HISS gives the C_Si–F complex near the interface between SiO2 and the polar faces of 4H-SiC (5.8 Å into the 4H-SiC from interface 1, the Si face, (0001), of 4H-SiC against SiO2) (remark: one site in one model; a metastable level in HSE06; includes a wider rearrangement of the stack; the same calculation in HSE06 missed its lab check) a position of the +3/+2 charge transition level relative to the valence-band maximum of 4H-SiC of 1.26 eV and a position of the +2/+1 charge transition level relative to the valence-band maximum of 4H-SiC of 1.14 eV.